Simulation summary

| Formula | Space group | System | Functional | Remark | Isotropic ²⁹Si hyperfine coupling a [MHz] | Axial ²⁹Si hyperfine coupling b (A∥ = a + 2b) [MHz] |
|---|---|---|---|---|---|---|
| zircon-type HfSiO4 | - | (Ti_Hf–Al_Si) defect complex, charge 0, spin 1/2, about Cs symmetry, nucleus: Si with 4 O at 1.61 to 1.64 Å, 3.88 Å from the atom with the most spin | DFT-HSE06 | the isotropic part lacks core polarization | 1.25 | -0.22 |
| 4H-SiC | P63mc, #186 | (C_i–Ti_Si) defect complex, 4H polytype, charge -1, spin 1/2, on the quasi-cubic site of Si, about Cs symmetry, nucleus: Si with 4 C at 1.80 to 1.90 Å, 2.62 Å from the atom with the most spin, mean of 2 alike | PBEsol on HSE06 geometries | the isotropic part lacks core polarization | -130 | -8.54 |
| diamond cubic Si | Fd-3m | Ga on Si's site next to Pt on Si's site, charge 0, spin 1/2, about Cs symmetry, nucleus: Si with 1 Pt at 2.33 Å and 3 Si at 2.35 to 2.39 Å, 2.33 Å from the atom with the most spin, mean of 2 alike | r²SCAN on HSE06 geometries | the isotropic part lacks core polarization | -19.3 | -6.06 |
| β-Si3N4 | - | Nb_Si center, charge -1, spin 1, about Cs symmetry, nucleus: Si with 4 N at 1.67 to 1.73 Å, 3.18 Å from the atom with the most spin | PBEsol on HSE06 geometries | the isotropic part lacks core polarization | -17.4 | -1.19 |